Computed values

reduced-density amorphous InGaZnO4 (ρ = 5.24 g cm⁻³), O atom (bonded to 2 Ga and 2 Zn; 2.85 Å from the defect) at an O vacancy holding one H (charge -1; as H on metal; the missing O was bonded to 2 Ga and 1 Zn; nearest metals Ga at 1.8 Å, Zn at 2.0 Å, Ga at 2.8 Å, Zn at 3.1 Å and Zn at 3.6 Å)
functional: LAK on r2SCAN geometries
remark: such values missed their lab check; a learned potential made the glass; it may ionize in a larger cell; metals trap two of the electrons, and in HSE06 such forms are almost never as stable as charge +1
C_Q (e²qQ/h) of ¹⁷O: 2.16 MHz